* Ta$_{2}$TiVC$_{3}$ (Cm): DFT-r2SCAN Ti-site bond length averaged over the 4 nearest neighbours 2.116 Å
* LaAlTiO$_{5}$ (C2/c): DFT-r2SCAN Ti-site bond length averaged over the 4 nearest neighbours 1.812 Å
* YLuTi$_{2}$O$_{7}$ (C2): DFT-r2SCAN Ti-site bond length averaged over the 4 nearest neighbours 1.839 Å
* MgTiS3 (C2/c): DFT-r2SCAN Ti-site bond length averaged over the 4 nearest neighbours 2.274 Å